crystal  symmetry  theory  result
Al2LaSr2Ge4  C2/m  DFT (r2SCAN)  ρ 5.093 g/cm^3; avg. NN distance rNN 2.747 Å; a-axis length 12.29 Å; unit-cell parameter b 4.218 Å; lattice constant c 8.934 Å; interaxial angle β in the conventional cell 112.0 deg
Ga4Ni2ScLu  Amm2  DFT (r2SCAN)  ρ 8.113 g/cm^3; avg. NN distance rNN 2.514 Å; a-axis length 6.470 Å; unit-cell parameter b 4.038 Å; lattice constant c 9.655 Å; average distance from Sc to its 13 nearest neighbors 2.977 Å
Ga2Cu6Cd3Mg  P3m1  DFT (r2SCAN)  ρ 8.296 g/cm^3; avg. NN distance rNN 2.597 Å; a-axis length 5.096 Å; lattice constant c 7.852 Å; average distance from Mg to its 16 nearest neighbors 2.957 Å; average distance from Cd to its 16 nearest neighbors 2.963 Å
NbKCsFrO4  I-4  hybrid DFT (HSE06)  ρ 4.688 g/cm^3; avg. NN distance rNN 2.286 Å; a-axis length 6.845 Å; lattice constant c 8.346 Å; average distance from K to its 4 nearest neighbors 2.634 Å; average distance from Cs to its 4 nearest neighbors 2.939 Å